Simulation summary

PBEsol on HSE06 geometries gives a pair made of a F dopant on an O site and a F dopant on an O site in ordered Hf0.5Zr0.5O2 in Pc, #7 (polar orthorhombic phase, Hf and Zr in alternate (001) planes, charge +1, spin 1/2, on the O site with 1 Hf and 2 Zr at a mean 2.11 Å and the O site with 2 Hf and 1 Zr at a mean 2.11 Å, about C1 symmetry, nucleus: Zr with 5 O at 2.13 to 2.22 Å and 2 F at 2.18 to 2.33 Å, with the most spin) (remark: this charge is never the stable one) a net spin within the atom's Voronoi cell of 0.381 electrons.
PBEsol on HSE06 geometries gives a pair made of a Cl dopant on an O site and an O vacancy in monoclinic zirconium oxide in P2_1/c, #14 (charge +2, spin 1/2, on the O site with 3 Zr at a mean 2.09 Å and the O site with 3 Zr at a mean 2.09 Å, about C1 symmetry, nucleus: Zr with 5 O at 2.02 to 2.14 Å and 1 Cl at 2.43 Å, 3.61 Å from the atom with the most spin) a net spin within the atom's Voronoi cell of 0.145 electrons.
DD-PBE0 on HSE06 geometries predicts that a pair made of a F dopant on an O site and a Zr dopant on a La site in hexagonal lanthanum(III) oxide (charge +1, spin 1/2, on the O site with 6 La at a mean 2.73 Å, about C1 symmetry, nucleus: Zr with 5 O at 2.06 to 2.16 Å, part of the defect and with the most spin) has a net spin within the atom's Voronoi cell of 0.312 electrons.
r2SCAN on HSE06 geometries gives a pair made of a Be dopant on a Si site and a P dopant on a Si site in 4H-silicon carbide (4H polytype, charge 0, spin 1/2, on the hexagonal site of Si and the quasi-cubic site of Si, about C1 symmetry, nucleus: P with 4 C at 1.78 to 1.84 Å, part of the defect, 4.51 Å from the atom with the most spin) a net spin within the atom's Voronoi cell of 0.003 electrons.